Computed values

Formula, System, Functional, Remark, Result
gaseous HfMe(NMe2)2⁺, cation of: bis(dimethylamido)(methyl)hafnium, ωB97M-V//ωB97X-D3(BJ), -, ground state multiplicity M 1
a-InGaZnO4 at a low density of 4.75 g/cm³, "O atom (neighbours Zn at 1.84 Å (which has 3 O), Zn at 1.85 Å (4 O), Zn at 1.96 Å (4 O)), defect-free quenched configuration #6", r²SCAN, not checked against measurements; a learned potential made the glass, "O 1s binding energy shift in the initial-state approximation, relative to the O mean in the pristine film -0.29 eV"
"the aqueous conversion of [Cu(C3H3O4)(H2O)2] (distorted T-shaped, singlet, ligand bound by 1 carboxyl O, protonated at carboxyl O) to [Cu(C3H3O4)(H2O)] (linear, singlet, ligand bound by 1 carboxyl O, protonated at carboxyl O)", "balanced by liquid water; ligand, in any protonation state: malonate", PBE0-D3(BJ)/SMD//B3LYP-D4 with no outer waters, not checked against measurements, "standard Gibbs energy change (ΔG°, 25 °C) -4.3 kJ/mol"
reaction of the F⁻ anion with SiH3–SnH3 (model compound for SiGeSn) that cleaves the Si–Sn linkage in water, "explicit solvation by 3 further H2O, 1 mol dm⁻³ etchant, by an associative mechanism", ωB97M-V/SMD//B3LYP-D4, this method missed its lab check, "free energy of the pre-reaction complex with respect to the isolated reactants at 25 °C 32.0 kJ/mol; activation free energy from the separated reactants to the first transition state (Si–F bond formation) at 25 °C 58.0 kJ/mol; relative Gibbs energy of intermediate 1 (adduct, 25 °C, separated reactants = 0) 29.4 kJ/mol; free energy of intermediate 2, with the bond cleaved and a new group on the centre, relative to the isolated reactants at 25 °C 30.1 kJ/mol; Gibbs energy at 25 °C of the third reaction intermediate (bond broken, new group bonded to the center) minus that of the separated reactants 23.2 kJ/mol; Gibbs free energy change at 25 °C from the separated reactants to transition state 4 (H-transfer step) 61.8 kJ/mol"
hydroxylated α-Al2O3(0001) (15.3 bridging OH/nm²), "F atom (in a molecule with no bond to the surface; bonded to C; one of 6 alike) of intact adsorbed hexafluoroacetylacetone (enol), surface coverage 0.73 nm⁻²", HSE06 ΔSCF on r2SCAN+rVV10 geometries, "its lab check passed, but had no case like this; at best metastable, as a reacted form is lower; less sure, as electrons probably drifted into a level that the hole pulls down", "F 1s core ionization energy (relative to the vacuum level of the surface with no adsorbate, calibrated using one experimental peak) 693.56 eV"
"AlMe3 adsorbed on bare cubic TaN(100), distorted", "coverage 0.65 × 10¹⁴ cm⁻², molecular state", r2SCAN+rVV10, "this method missed its lab check; the thin slab distorts; the surface is metastable, as it has a lower form", energy of adsorption from one-half of an isolated hexamethyldialuminum molecule -1.91 eV
gaseous CuCp(NH3), -, PBE0-D3(BJ), -, "smallest Cu-C interatomic distance, central atom to ligand 2.176 angstrom; max. Cu-C bond length (central atom to ligand) 2.225 angstrom; d_Cu-N (central atom-ligand bond) 1.940 angstrom; IAO atomic charge at the Cu centre 0.75 e; Bader charge of the central Cu atom 0.48 e"
fragmentation of gas-phase RuF(OH)⁺ to OH⁺ and neutral RuF, -, ωB97M-V//ωB97X-D3(BJ), not checked against measurements; a ground state's spin is unsure, dissociation energy at 0 K 7.45 eV